DFT results

Within r2SCAN + T-matrix and Boltzmann transport, W on Ga's site in β-Ga2O3 in C2/m (octahedral Ga site, charge +2, 1 unpaired electron, no free-carrier scattering, 1e20 defects/cm³, averaged over directions) (remark: this method missed its lab check on dopants that give free carriers; the defect's scattering is probably a little low; leaves out scattering by the defect's spin or reorientation) is found to have a thermal conductivity (lattice part, 200 K) of 21.4 W/(m·K), a thermal conductivity (lattice part, 400 K) of 11.0 W/(m·K) and a thermal conductivity (lattice part, 600 K) of 7.53 W/(m·K).